| Crystal | System | Functional | Remark | Result |
|---|---|---|---|---|
| bare monoclinic HfO2(-111) | one impact of a neutral 25 eV F atom, incident along the normal, aimed at a point 0.1 Å from the highest Hf atom, on a line that passes 1.69 Å from O at the top and 0.10 Å from Hf 0.9 Å below the top, slab at 0 K | r2SCAN molecular dynamics | the pseudopotentials make the closest collision's repulsion too high; the total energy wasn't well conserved; one trajectory, not a mean | kinetic energy of the remaining atoms at the end of the simulation (530 fs) 3.47 eV; potential energy change at the end of the simulation (530 fs) 3.03 eV; total energy absorbed by the damping that represents the bulk at the final time of 530 fs 4.55 eV |
| SiO₂ (amorphous, 1.4 free OH/nm²) | one impact of a neutral 50 eV Ar atom, incident at 75° from the normal, on a line that passes 1.09 Å from O 0.7 Å below the top and 0.87 Å from Si 1.7 Å below the top, slab at 0 K | r2SCAN molecular dynamics | the total energy wasn't well conserved; one trajectory, not a mean; a learned potential made the glass | kinetic energy of the remaining atoms at the end of the simulation (369 fs) 8.59 eV; potential energy change at the end of the simulation (369 fs) 10.19 eV; total energy absorbed by the damping that represents the bulk at the final time of 369 fs 7.81 eV |
| bare anatase TiO2(101) | one impact of a neutral 25 eV Ar atom, incident along the normal, aimed at a point 0.1 Å from the highest Ti atom, on a line that passes 1.58 Å from O at the top and 0.10 Å from Ti 0.9 Å below the top, slab at 0 K | r2SCAN molecular dynamics | one trajectory, not a mean | kinetic energy of the remaining atoms at the end of the simulation (182 fs) 9.36 eV; potential energy change at the end of the simulation (182 fs) 10.72 eV; total energy absorbed by the damping that represents the bulk at the final time of 182 fs 2.39 eV |